At the r²SCAN+rVV10 level, an Os monomer on Pt(100) (remark: the adatom is metastable, as it's lower once it enters or rearranges the surface) shows a shortest distance to an Pt atom at the most stable adsorption site of 2.49 Å, a vertical adatom height in the most favourable adsorption site, referenced to the clean surface's outermost atom of 1.48 Å, a net Bader charge at the lowest-energy adsorption site of 0.43 e and an absolute value of the Hirshfeld-projected spin moment on the adatom, most stable site of 2.52 μ_B.